Calculated properties

1. Tl<sub>2</sub>Ce<sub>2</sub>PaS<sub>6</sub> in C2/m, monoclinic: r²SCAN+rVV10 onset of opposite-spin states below the top of the valence band 1.73 eV, E<sub>CBM</sub>(opposite spin) − E<sub>CBM</sub> 0.27 eV
2. Cs<sub>3</sub>WF<sub>6</sub> in P4/mnc, tetragonal: r²SCAN+U onset of opposite-spin states below the top of the valence band 3.90 eV, E<sub>CBM</sub>(opposite spin) − E<sub>CBM</sub> 0.23 eV
3. EuGeSbO<sub>6</sub> in P312, trigonal: r²SCAN onset of opposite-spin states below the top of the valence band 0.34 eV, E<sub>CBM</sub>(opposite spin) − E<sub>CBM</sub> 3.57 eV
4. TlNpSnCl<sub>6</sub> in P-31c, trigonal: r²SCAN+U onset of opposite-spin states below the top of the valence band 0.74 eV, E<sub>CBM</sub>(opposite spin) − E<sub>CBM</sub> 0.48 eV
5. UIBr6 in C2/m: r²SCAN+rVV10 onset of opposite-spin states below the top of the valence band 0.11 eV, E<sub>CBM</sub>(opposite spin) − E<sub>CBM</sub> 0.31 eV
6. KNiFe(PO<sub>4</sub>)<sub>2</sub> in P2<sub>1</sub>/c, monoclinic: r²SCAN+U onset of opposite-spin states below the top of the valence band 0.09 eV, E<sub>CBM</sub>(opposite spin) − E<sub>CBM</sub> 1.50 eV
7. SrAg<sub>2</sub>MnV<sub>2</sub>O<sub>8</sub> in C2/c, monoclinic: r²SCAN+U onset of opposite-spin states below the top of the valence band 0.64 eV, E<sub>CBM</sub>(opposite spin) − E<sub>CBM</sub> 0.05 eV
8. C<sub>26</sub>H<sub>24</sub>CuF<sub>2</sub>N<sub>4</sub>O<sub>8</sub> in P-1, triclinic: r²SCAN+rVV10 onset of opposite-spin states below the top of the valence band 0.32 eV, E<sub>CBM</sub>(opposite spin) − E<sub>CBM</sub> 0.77 eV
9. SnW<sub>3</sub>(PO<sub>4</sub>)<sub>6</sub> in P1, triclinic: r²SCAN+U onset of opposite-spin states below the top of the valence band 2.16 eV, E<sub>CBM</sub>(opposite spin) − E<sub>CBM</sub> 0.57 eV
10. CeMo<sub>2</sub>SbO<sub>9</sub> in C2/c, monoclinic: r²SCAN+U onset of opposite-spin states below the top of the valence band 2.29 eV, E<sub>CBM</sub>(opposite spin) − E<sub>CBM</sub> 0.05 eV
11. FeSb3(PO4)6 in R3: r²SCAN+U onset of opposite-spin states below the top of the valence band 0.01 eV, E<sub>CBM</sub>(opposite spin) − E<sub>CBM</sub> 0.11 eV
12. Zn2CrV3O8 in R-3: r²SCAN+U onset of opposite-spin states below the top of the valence band 1.12 eV, E<sub>CBM</sub>(opposite spin) − E<sub>CBM</sub> 0.76 eV
13. BaIrTeO<sub>6</sub> in P312, trigonal: r²SCAN onset of opposite-spin states below the top of the valence band 0.22 eV, E<sub>CBM</sub>(opposite spin) − E<sub>CBM</sub> 1.77 eV
14. MgCrTi(PO4)3 in R3c: r²SCAN+U onset of opposite-spin states below the top of the valence band 0.72 eV, E<sub>CBM</sub>(opposite spin) − E<sub>CBM</sub> 0.02 eV
15. Cs<sub>4</sub>U(SCN)<sub>8</sub> in P4/n, tetragonal: r²SCAN+rVV10 onset of opposite-spin states below the top of the valence band 1.07 eV, E<sub>CBM</sub>(opposite spin) − E<sub>CBM</sub> 0.80 eV
16. Li<sub>2</sub>USnSe<sub>4</sub> in P2/m, monoclinic: r²SCAN onset of opposite-spin states below the top of the valence band 0.00 eV, E<sub>CBM</sub>(opposite spin) − E<sub>CBM</sub> 0.89 eV